Within HSE, orthorhombic PbSeS in No. 18 (2/2 superlattice) is found to have a strong-absorption onset (α = 10 μm⁻¹) of 1.915 eV, a reflectivity at 589 nm of 28.00 %, a n(589 nm) of 3.130, an imaginary refractive index (589 nm) of 0.576, a n(193 nm) of 1.674 and an imaginary refractive index (193 nm) of 1.881.
orthorhombic SnMg2GeO6 in No. 38 (2/2 superlattice) was studied in GW (G₀W₀@r²SCAN) (remark: doubtful: the result may have an error that comes from the set-up or the analysis), where its strong-absorption onset (α = 10 μm⁻¹) equals 5.744 eV.